First-principles data

Formula & Space group & System & Theory & Remark & Result \\
\hline
monoclinic La$_2$YIn$_3$Te$_6$ & No. 12 & - & optB88-vdW & - & orientationally averaged effective hole mass (harmonic average) 0.222 m0 \\
monoclinic C$_3$Br$_5$AuClN & No. 11 & - & MS-B86bl & doubtful: the cell's symmetry or starting geometry may have kept it from a lower structure & orientationally averaged effective hole mass (harmonic average) 2.473 m0 \\
tetragonal BaTaNO$_2$ & No. 123 & - & SCAN & - & orientationally averaged effective hole mass (harmonic average) 0.303 m0 \\
Ba2PbBr3I3 & P3 & - & r2SCAN meta-GGA & - & orientationally averaged effective hole mass (harmonic average) 1.577 m0; energy per atom referenced to the P-62m atomic arrangement -3.690 meV atom⁻¹ \\
Ga2Al5Sb7 & R3m & - & r²SCAN+rVV10 & - & orientationally averaged effective hole mass (harmonic average) 0.160 m0 \\
GeGaSbSe & P3m1 & - & BEEF-vdW & - & orientationally averaged effective hole mass (harmonic average) 0.316 m0; C11 71.42 GPa; C12 15.02 GPa; C13 6.86 GPa; C33 0.97 GPa \\
rhombohedral Mg$_2$CdZn$_4$O$_7$ & No. 160 & -4.5% [0001] uniaxial strain & DFT (PBEsol) & - & orientationally averaged effective hole mass (harmonic average) 0.540 m0; strain energy 13.48 meV atom⁻¹; uniaxial tensile stress (negative in compression) -7.235 GPa \\
triclinic C$_{20}$H$_{10}$N$_2$ & No. 2 & - & rVV10 & - & orientationally averaged effective hole mass (harmonic average) 3.082 m0 \\
triclinic C$_{12}$H$_{10}$I$_2$ZnN$_2$O$_4$ & No. 2 & - & r²SCAN+D3(BJ) & - & orientationally averaged effective hole mass (harmonic average) 0.737 m0 \\
orthorhombic ordered MgSe$_{0.125}$Te$_{0.875}$ & No. 25 & - & SCAN & - & orientationally averaged effective hole mass (harmonic average) 0.473 m0 \\
trigonal ordered Hf$_{0.8}$Zr$_{0.2}$S$_{1.2}$Se$_{0.8}$ & No. 156 & 2 GPa & HLE16 & - & orientationally averaged effective hole mass (harmonic average) 0.400 m0 \\
Cd6TiO8 & Fm-3m & - & GLLB-SC & doubtful: the differences between the cells may be largely numerical noise or rounding & orientationally averaged effective hole mass (harmonic average) 1.065 m0 \\
Na2AgPS4 & I-4 & - & DFT (PBEsol) & - & orientationally averaged effective hole mass (harmonic average) 1.117 m0 \\
orthorhombic YBO$_2$Se & No. 36 & ε = +2.4% along [010], all other strain components zero & HSE06 hybrid DFT & doubtful & orientationally averaged effective hole mass (harmonic average) 0.692 m0 \\
BaSrAu2S2F2 & P4mm & - & r2SCAN meta-GGA & - & orientationally averaged effective hole mass (harmonic average) 0.832 m0 \\
KGaGeO4 & I-4 & - & PBEsol+D3(BJ) & doubtful & orientationally averaged effective hole mass (harmonic average) 3.528 m0 \\
monoclinic PbGe$_2$Br$_6$ & No. 12 & - & rSCAN & doubtful & orientationally averaged effective hole mass (harmonic average) 1.085 m0 \\
LuTaSe4 & P2/c & - & rSCAN & - & orientationally averaged effective hole mass (harmonic average) 0.336 m0 \\
tetragonal Ga$_3$BP$_4$ & No. 121 & ordered, space group I-42m & r2SCAN meta-GGA & - & orientationally averaged effective hole mass (harmonic average) 0.261 m0; energy per atom referenced to the P-4m2 atomic arrangement -54.99 meV atom⁻¹ \\
rhombohedral In$_2$Ga$_5$P$_7$ & No. 160 & - & DFT (PBEsol) & - & orientationally averaged effective hole mass (harmonic average) 0.267 m0 \\
triclinic ordered CuGa$_2$S$_3$I$_{0.5}$Br$_{0.5}$ & No. 1 & - & DFT (PBEsol) & doubtful & orientationally averaged effective hole mass (harmonic average) 0.979 m0 \\
Si3Ge4 & C2/m & at 1 GPa & r2SCAN meta-GGA & - & orientationally averaged effective hole mass (harmonic average) 0.151 m0 \\
LiHg2TlTe4 & P1 & - & r2SCAN meta-GGA & doubtful: the gap is so narrow that the bands may be inverted & orientationally averaged effective hole mass (harmonic average) 0.119 m0 \\
monoclinic Al$_3$GaBP$_5$ & No. 8 & -1% [001] uniaxial strain & r2SCAN meta-GGA & - & orientationally averaged effective hole mass (harmonic average) 0.307 m0; strain energy 0.702 meV atom⁻¹; uniaxial tensile stress (negative in compression) -1.196 GPa \\
monoclinic Au$_3$PTe$_2$S$_2$ & No. 7 & - & DFT (PBEsol) & - & orientationally averaged effective hole mass (harmonic average) 0.780 m0 \\
V4Co5Bi5 & I-4 & on the lattice of V4Co5Sb5 & DFT (PBEsol) & - & orientationally averaged effective hole mass (harmonic average) 1.697 m0 \\
monoclinic C$_6$H$_9$BrN$_2$Se$_2$ & No. 15 & - & r²SCAN+D3(BJ) & doubtful: the cell isn't fully relaxed & orientationally averaged effective hole mass (harmonic average) 2.958 m0 \\
rhombohedral SrLu$_2$HfO$_6$ & No. 148 & - & TASK & - & orientationally averaged effective hole mass (harmonic average) 3.434 m0 \\
Cl & Pbca & at 8 GPa & rVV10 & doubtful: it relaxed to a cell whose proportions differ from the given one's by over 8% & orientationally averaged effective hole mass (harmonic average) 1.325 m0 \\
C3H5ClN2O & P21/c & - & r²SCAN+D3(BJ) & doubtful & orientationally averaged effective hole mass (harmonic average) 3.526 m0 \\
tetragonal K$_2$TeO$_2$F$_4$ & No. 87 & - & r2SCAN meta-GGA & doubtful & orientationally averaged effective hole mass (harmonic average) 8.009 m0 \\
BeSe & P63/mmc & at 4 GPa & DFT-LDA & - & orientationally averaged effective hole mass (harmonic average) 0.397 m0 \\